Calculated properties

| formula | space group | system | functional | remark | result |
|---|---|---|---|---|---|
| CuBr (bulk) | F-43m | etch reaction CuBr(s) + 2 NH3(g) → CuBr(NH3)2(g) | RPBE//r2SCAN+rVV10 | only r2SCAN+rVV10 has a lab check's verdict | overall reaction energy per atom removed -0.26 eV |
| 4H-SiC | P63mc | Re on Si's site, in its lowest form at each charge | DFT-HSE06 | not checked against measurements | change in formation energy at a hydrostatic volume change of -1.5% (charge +1, Fermi level at the valence band top) 132 meV; change in formation energy at a hydrostatic volume change of +1.5% (charge +1, Fermi level at the valence band top) -127 meV; change in formation energy at -2% biaxial strain in the (001) plane (charge +1, Fermi level at the valence band top) 441 meV; change in formation energy at +2% biaxial strain in the (001) plane (charge +1, Fermi level at the valence band top) -269 meV; change in formation energy at -1% strain under uniaxial stress along [100] in the most favourable orientation (charge +1, Fermi level at the valence band top) 137 meV; change in formation energy at +1% strain under uniaxial stress along [100] in the most favourable orientation (charge +1, Fermi level at the valence band top) -38 meV |
| cubic Y2O3 | Ia-3 | Ca on Y's site next to Ca on Y's site, charge -1, spin 1/2, on the Y site with 6 O at a mean 2.28 Å and the Y site with 6 O at a mean 2.28 Å, about C1 symmetry, nucleus: O with 3 Y at 2.24 to 2.27 Å and 1 Ca at 2.38 Å, 2.98 Å from the atom with the most spin | PBEsol on HSE06 geometries | this charge is never the stable one | isotropic ¹⁷O hyperfine coupling a -3.51 MHz; axial ¹⁷O hyperfine coupling b (A∥ = a + 2b) -10.4 MHz; quadrupole coupling eQVzz/h of ¹⁷O -1.67 MHz; net spin on the atom (in its Voronoi cell) 0.069 electrons |
| O$_{3}$ on Ru(0001) precovered with C6H10 (2,3-dimethylbutadiene) at 1.3 per nm² | - | 1.59 nm² cell, dmbd: 2,3-dimethylbutadiene | rev-vdW-DF2 | includes a transfer of charge that depends on the cell, and is probably overstated; an adsorbed state may be short-lived; only a state on top of the layer, and a chemisorbed one may have been missed; it may split as it lands | O-O bond length within the adsorbate 1.32 Å |
| amorphous In-Ga oxide (In:Ga = 2:1) | - | O atom (bonded to 1 In and 2 Ga; 3.36 Å from the defect) at an O vacancy holding one H (charge -1; as H on metal; the missing O was bonded to 1 In and 2 Ga; nearest metals Ga at 1.7 Å, Ga at 1.9 Å, In at 1.9 Å, In at 3.2 Å and In at 3.3 Å) | DFT-r2SCAN | such values missed their lab check; a learned potential made the glass; it may ionize in a larger cell; metals trap two of the electrons, and in HSE06 such forms are almost never as stable as charge +1 | quadrupole coupling C_Q of ¹⁷O 5.50 MHz; field-gradient asymmetry η 0.61 |
| β-Ga2O3 | C2/m | interstitial Si, charge +4, no free-carrier scattering, 1e20 defects/cm³ | HSE06 (partly with r2SCAN force constants) + T-matrix and Boltzmann transport | the same calculation in r2SCAN missed its lab check on dopants that give free carriers; the defect's scattering is probably a little low; the longest shear waves are probably too slow; rough, as a distortion around the defect is nearly unstable | mean phonon-defect scattering rate from the force-constant change alone (1 THz) 250 ns⁻¹ |
| gas-phase dissociative electron attachment e⁻ + Zr(tBu)(OMe)3 → Zr(tBu)(OMe)2 + OCH3⁻ | - | - | PBE0-D3(BJ)//ωB97X-D3(BJ) | not checked against measurements | thermochemical threshold energy at 0 K 3.47 eV |
| perovskite BaZrO$_{3}$ with 1 substitutional Y_Zr and 1 interstitial H in 8 formula units | - | most stable configuration found, fully relaxed, P1 symmetry, pseudocubic a ≤ b ≤ c | DFT (LDA) | the same calculation in PBEsol on the r2SCAN+rVV10 structure missed its lab check | optical permittivity along a 4.82; optical permittivity along b 4.76; optical permittivity along c 4.86 |
| rutile TiO2 | P42/mnm | Hg on Ti's site, net spin 1 μB at charge +1 and 0 μB at charge 0 | DFT-r2SCAN | one charge is never the lowest (negative U); depends on the cell's size; the host also self-traps holes; from an extrapolated curve; such barriers missed their lab check, and real ones can be far lower | Marcus capture barrier (hole capture at charge 0) 0.05 eV |
| CH$_{3}$NCH$_{2}$ adsorbed on the Al-terminated (001) face of θ-CuAl$_{2}$ after oxygen preadsorption to 13.7 atoms per nm² | - | supercell area of 1.46 nm² | rev-vdW-DF2 | the surface itself rearranges; the layer has a lower arrangement that the search missed; may include a further rebuilding of the surface | net Bader charge on the adsorbate -1.56 e; work function change on adsorption -0.40 eV; highest harmonic wavenumber of the adsorbate 3004 cm-1 |
| alpha-Al$_{2}$O$_{3}$ | R$\bar{3}$c | oxygen-site carbon (C$_{O}$), overall spin moment 1 μB when the defect charge is -1, 0 μB when it is -2, metastable arrangement when it is -2 | HISS | - | mass-weighted displacement ΔQ between the charge states (-1/-2) 1.32 amu^½ Å; largest displacement of an atom between the charge states (-1/-2) 0.11 Å |
| CH$_{3}$N(CH$_{3}$)CH$_{2}$CH* dissociation to CH$_{3}$N(CH$_{3}$)CHCH* + H* on the CoSi$_{2}$(110) surface exposing both Co and Si | - | - | rev-vdW-DF2 | - | C-H distance in the transition state (breaking bond) 1.49 Å; magnitude of the transition state's imaginary frequency (rigid slab) 751 cm-1; net Bader charge on the adsorbate in the transition state -0.96 e; zero-point correction to the forward barrier -0.15 eV |
| bixbyite In$_{2}$O$_{3}$ | - | vacancy–magnesium complex (v$_{In}$–Mg$_{In}$), In sites: CN = 6 to O, d$_{avg}$ = 2.18 Å, and CN = 6 to O, d$_{avg}$ = 2.19 Å, M = 2 μB (q = 0), 1 μB (q = -1) | DFT-r2SCAN | from an extrapolated curve; such values missed their lab check | relaxation energy (charge -1, from the geometry of charge 0) 1.56 eV; Huang Rhys factor (charge -1, from the geometry of charge 0) 48 |
| bixbyite Dy$_{2}$O$_{3}$ | - | dysprosium-site erbium (Er$_{Dy}$), Wyckoff 8a site with 6 O neighbours, mean distance 2.28 Å, chemical potentials set to the elemental phases | r2SCAN with HSE06 band edges | the guest's 4f shell is frozen; not checked against measurements | formation energy with Fermi level in mid gap -0.11 eV; most stable charge with Fermi level in mid gap 0.00 e |
| amorphous-phase HfAl$_{2}$O$_{5}$ | - | one H2 molecule, at one cell's bottleneck, in a ring of 3 Al, 2 Hf and 5 O atoms, centred 1.59 Å from the nearest atom of the undisturbed glass, closest contact H to O 1.93 Å | transition-state theory on r2SCAN+rVV10 | not checked against measurements; a learned potential made the glass; bonds of the glass change; for the intact gas, which may also react with the glass; uncertain by an order of magnitude or more; a real film may be far more permeable | log10 of the permeability in mol/(m s Pa) (that cell's, dilute gas, 25 °C) -48.1; log10 of the permeability in mol/(m s Pa) (that cell's, dilute gas, 200 °C) -35.4; log10 of the permeability in mol/(m s Pa) (that cell's, dilute gas, 400 °C) -28.9 |
| α-quartz SiO2 | P3221 | Al on Si's site next to F on O's site, in its lowest form at each charge | DD-r2SCAN | the pair may not be bound; not checked against measurements | relaxation volume (charge -2, Fermi level at the valence band top) 11.6 Å³; relaxation volume (charge -2, Fermi level at the conduction band bottom) -29.7 Å³; slope of the formation energy with tensile biaxial strain in the (001) plane (charge -2, Fermi level at the valence band top) -56 meV/%; slope of the formation energy with tensile strain under uniaxial stress along [100] (charge -2, Fermi level at the valence band top, minimum over orientations) -48 meV/%; slope of the formation energy with tensile strain under uniaxial stress along [100] (charge -2, Fermi level at the valence band top, maximum over orientations) -1 meV/% |
| cubic Ir | Fm$\bar{3}$m | suspended (111)-oriented film, 3.11 nm in thickness,, 14 atomic planes, ordered array of 7.8 N adatoms per nm² on the upper surface, at 300 K, current flow in the [10$\bar{1}$] direction | DFT-r2SCAN | not checked against measurements; the adsorbed layer is unstable against desorbing as molecules | ballistic conductance per width (Fermi level shifted by -0.2 eV) 59.0 G₀/nm; ballistic conductance per width (Fermi level shifted by -0.1 eV) 59.9 G₀/nm; ballistic conductance per width (Fermi level shifted by +0.1 eV) 57.9 G₀/nm; ballistic conductance per width (Fermi level shifted by +0.2 eV) 56.7 G₀/nm |
| Cu(CH$_{3}$C(CH$_{2}$)CH$_{3}$)(ads) → Cu(ads) + CH$_{3}$C(CH$_{2}$)CH$_{3}$(ads) on η2-CuAl(001) (mixed Al/Cu termination, cell axes ordered b < c < a) | - | - | rev-vdW-DF2 | - | Cu-C distance in the transition state (breaking bond) 3.35 Å; magnitude of the transition state's imaginary frequency (rigid slab) 56 cm-1; net Bader charge on the adsorbate in the transition state -0.75 e; zero-point correction to the forward barrier -0.03 eV |
| gas-phase abstraction reaction of WO$_{2}$Cl$_{2}$ with GeH$_{3}$ to give WO$_{2}$Cl and GeH$_{3}$Cl | - | - | transition-state theory with Eckart tunneling on PW6B95-D3(BJ)//ωB97X-D3(BJ) | not checked against measurements; strong spin-orbit coupling is left out | log10 of the rate constant in cm³ molecule⁻¹ s⁻¹ (100 °C, high-pressure limit) -15.0; log10 of the rate constant in cm³ molecule⁻¹ s⁻¹ (200 °C, high-pressure limit) -14.7; log10 of the rate constant in cm³ molecule⁻¹ s⁻¹ (300 °C, high-pressure limit) -14.4; log10 of the rate constant in cm³ molecule⁻¹ s⁻¹ (400 °C, high-pressure limit) -14.3 |
| gaseous NiH(acac) | - | name: (acetylacetonato)hydridonickel | binary-encounter-Bethe (BEB) theory on G0W0 levels//ωB97X-D3(BJ) | not checked against measurements | total electron-impact ionization cross section at 10 eV 0.151 Å²; total electron-impact ionization cross section at 12 eV 0.802 Å²; total electron-impact ionization cross section at 15 eV 2.24 Å²; total electron-impact ionization cross section at 20 eV 5.80 Å²; total electron-impact ionization cross section at 30 eV 11.4 Å²; total electron-impact ionization cross section at 50 eV 16.7 Å² |
| fluorinated monoclinic HfO$_{2}$(001), 7.6 nm⁻² bridging F, then 0.9 nm⁻² O swapped for 2 F each | - | recoil ejection of HfF4 from the surface, whole HfF$_{4}$ group kicked away from the surface along its normal, ligands shared with neighbours included, 3 Hf-O and 3 F-Hf surface bonds, Hf 1.70 Å below the topmost atom, 1.06 nm² slab cell at 0 K | r2SCAN molecular dynamics | not checked against measurements; may be off, as the trajectory didn't conserve energy well | outward kinetic energy left to the HfF4 once it has escaped (estimated after a recoil of 12.74 eV) 1.50 eV |
| rutile GeO2 | P42/mnm | Mo on Ge's site, charge +1, spin 1/2, about D2h symmetry, nucleus: Mo with 6 O at 1.92 to 1.94 Å, part of the defect and with the most spin | PBEsol on HSE06 geometries | not checked against measurements; the sign means little, as η is near 1 | quadrupole coupling eQVzz/h of ⁹⁵Mo -5.81 MHz |
| otherwise H-covered Si(110) | - | reaction F* + H* → HF(g) (recombinative desorption) at two top atoms that face each other across a trough (Si-F and Ge-H), 1.25 nm² cell | r2SCAN+rVV10 | - | zero-point correction to the reaction energy (to the separated products) -0.03 eV |
| amorphous 1:3:6 indium-gallium-zinc oxide | - | H atom (neighbours Zn at 1.67 Å (which has 3 O), Ga at 1.92 Å (4 O), Zn at 2.11 Å (4 O); nearest O at 2.25 and 2.41 Å) at interstitial H (charge -1; as H on metal; nearest metals Zn at 1.7 Å, Ga at 1.9 Å, Zn at 2.1 Å, Ga at 2.4 Å and Zn at 2.9 Å) | LAK on r2SCAN geometries | such values missed their lab check, which had only other elements; a learned potential made the glass; usually not the lowest form at this charge | quadrupole coupling C_Q of ²H 0.060 MHz; field-gradient asymmetry η 0.27 |
| PtAl2 | Fm-3m | fluorite-type structure, under a constant hydrostatic pressure of 4 GPa, in tension along [100], other stresses relaxed, stress and strain counted from the hydrostatic state | RPBE | past the first instability in r2SCAN | true tensile stress (at 40% tensile strain) 32.0 GPa; true tensile stress (at 42.5% tensile strain) 33.4 GPa; true tensile stress (at 45% tensile strain) 34.6 GPa; true tensile stress (at 47.5% tensile strain) 35.5 GPa; true tensile stress (at 50% tensile strain) 36.2 GPa; true tensile stress (at 52.5% tensile strain) 36.6 GPa |
| monoclinic ZrO$_{2}$ | - | yttrium–chlorine complex (Y$_{Zr}$–Cl$_{O}$), charge -1, spin 1/2, on the O site with 3 Zr at a mean 2.09 Å, about C1 symmetry, nucleus: Zr with 7 O at 2.06 to 2.29 Å, 3.11 Å from the atom with the most spin | DD-PBE0 on HSE06 geometries | hardly checked against measurements for such a metal; the orbital term is left out, and may be large; the isotropic part lacks core polarization | axial ⁹¹Zr hyperfine coupling b (A∥ = a + 2b) -7.09 MHz |
| tetragonal VAl$_{3}$ | I4/mmm | decohesion between adjacent (110) planes, D0₂₂ structure, non-symmetric cleavage between layers 1.32 Å apart (Al termination vs V,Al termination) | RPBE on rescaled r2SCAN geometries | not checked against measurements | relaxed work of separation (both faces together, in the 1×1 cell) 3.42 J/m²; rigid work of separation (both faces together, unrelaxed) 3.60 J/m²; peak traction (in rigid separation, estimated at r2SCAN's peak opening) 25.4 GPa |
| clean Si(001)-2×1, strained by −3.0% in its plane | - | reaction In (second layer) + Si (top layer) → In (top layer) + Si (second layer) (direct exchange between the top two layers; the two bonded atoms swap places directly, with no adatom or vacancy to help), 2.22 nm² cell | rev-vdW-DF2//r2SCAN+rVV10 | not checked against measurements; the surface rearranged as it relaxed | activation barrier (largest rise from a minimum to a saddle) 0.49 eV; reverse barrier 1.36 eV |
| amorphous 1:4:1 indium-gallium-zinc oxide | - | O atom (bonded to 3 Ga at 1.85 to 1.87 Å), pristine structure from quench run 3 | DFT-r2SCAN | such values missed their lab check; a learned potential made the glass | quadrupole coupling C_Q of ¹⁷O 5.24 MHz; field-gradient asymmetry η 0.18 |
| rock-salt ZrN | Fm-3m | Zn on Zr's site | DFT-r2SCAN | not checked against measurements | isotropic principal value of the elastic dipole (positive if it expands the crystal) -4.2 eV |
| aqueous cleavage of the Si-O bond of Si(OH)-O at a corner of the cube Si8O12, whose other corners bear H (a cluster model of SiO2) by water (helped by H3PO4) | - | microsolvated by 3 extra waters, 1 mol/L etchant, associative route | PBE0-D3(BJ)/SMD//B3LYP-D4 | this method missed its lab check; the change with temperature is unreliable | log10 of the Eyring rate per bond in s⁻¹ (80 °C, 1 mol/L of etchant) -2.6; log10 of the Eyring rate per bond in s⁻¹ (160 °C, 1 mol/L of etchant) -1.8 |
| reaction Ti(cyclo[CCHCHCHCHCH])(C6H6)* → Ti(C6H6)* + cyclo[CCHCHCHCHCH]* on Si-terminated TiSi(210) (axes b < c < a) | - | - | rev-vdW-DF2 | the saddle has no imaginary mode on a rigid slab | Ti-C distance in the transition state (breaking bond) 3.23 Å; net Bader charge on the adsorbate in the transition state -0.83 e; zero-point correction to the forward barrier 0.02 eV |